Computed values

| crystal | symmetry | case | functional | remark | transverse orbital magnetoresistance Δρ/ρ (averaged over three axes, with field times mean free path at 100 T nm) [%] | transverse orbital magnetoresistance Δρ/ρ (averaged over three axes, with field times mean free path at 1000 T nm) [%] | longitudinal orbital magnetoresistance Δρ/ρ (averaged over three axes, with field times mean free path at 100 T nm) [%] | longitudinal orbital magnetoresistance Δρ/ρ (averaged over three axes, with field times mean free path at 1000 T nm) [%] |
|---|---|---|---|---|---|---|---|---|
| scandium rhodium germanide Sc4Rh7Ge6 | Im-3m | cell and coordinates from the r²SCAN meta-GGA | HSE06 + Boltzmann transport with a constant mean free path | not checked against measurements | 2.1 | 46 | 1.2 | 19 |